DFT results

When Nb3C2 in Cmcm is calculated with DFT (PBEsol), the density of states within about 0.2 eV of the Fermi level is 0.402 states/eV per atom.

We ran DFT (r2SCAN) on AuSbSe in #12 (under 2 GPa) and found that its density of states within about 0.2 eV of the Fermi level is 0.225 states/eV per atom.

We ran PBEsol+D3(BJ) on Ga<sub>4</sub>SrGe<sub>3</sub> in #123 (remark: doubtful: it includes the strain energy of another functional's geometry) and found that its energy of formation is -0.2 eV/atom.

When CoMgK<sub>2</sub>H<sub>6</sub> in #164 (under 2.5 GPa) is calculated with DFT (r2SCAN), the change in volume is -9.031 %.

When Pd<sub>7</sub>Co in #225 is calculated with SevenNet-0 (machine-learned potential), the longitudinal speed of sound in a polycrystal is 4.555 km/s, the transverse speed of sound in a polycrystal is 2.054 km/s and the elastic Debye temperature is 279.5 K.

We ran hybrid DFT (HSE06) on RbLiCrO4 in P63 and found that its elastic constant C33 is 63.67 GPa, its elastic constant C44 is 17.58 GPa, its Poisson's ratio (Hill average) is 0.270, its longitudinal speed of sound in a polycrystal is 4.135 km/s, its transverse speed of sound in a polycrystal is 2.320 km/s and its elastic Debye temperature is 300.6 K.

When CuSbN2 in I-42d is calculated with DFT (PBEsol) (remark: without LO-TO splitting), the top optical phonon is 604 cm-1.

We ran DFT (r2SCAN) on indium fluoride in #167 ((0001) plane strained biaxially by -3%) (remark: doubtful: the pseudopotential, basis or grid may have caused an error) and found that its energy relative to the unstrained cell is 3.571 meV/atom and its mean in-plane stress, positive in tension is -0.881 GPa.

When Ta<sub>2</sub>Se<sub>3</sub> in #11 ((001) plane strained biaxially by +3%, remaining dimensions unchanged) is calculated with hybrid DFT (HSE06), the computed band gap is 0.0 eV.

When In<sub>8</sub>P<sub>7</sub>Sb in #115 is calculated with DFT (PBEsol), the volume is 26 Å³/atom.

When Ta<sub>3</sub>BC<sub>3</sub> in #44 is calculated with DFT (r2SCAN), the density of states within about 0.2 eV of the Fermi level is 0.294 states/eV per atom.

When Pd<sub>7</sub>W in #225 is calculated with DFT (r2SCAN), the density is 12.91 g/cm³, the mean distance to the nearest neighbour is 2.764 Å, the lattice constant a is 7.817 Å and the mean distance from the Pd site to its 12 nearest neighbours is 2.764 Å.